Formula; Space group; Theory; Result
ordered Mg0.5Hg0.5Se; Pmn21; G₀W₀@r²SCAN (with r²SCAN's spin-orbit coupling added); computed excess of the least direct gap over the band gap by G0W0 with spin-orbit coupling 0.00 eV
half-Heusler ScNiBi; -; r2SCAN; "density 8.67 g/cm³; energy above competing phases -136 meV/atom; cohesive energy 4.36 eV/atom"